Simulation summary

At the derived from r²SCAN+U and from harmonic phonons (PBEsol) level, K2LiCrF6 [Fm-3m, no. 225] shows a volumetric heat capacity at 298 K (PBEsol, harmonic approximation) of 2.86 MJ/(m³·K).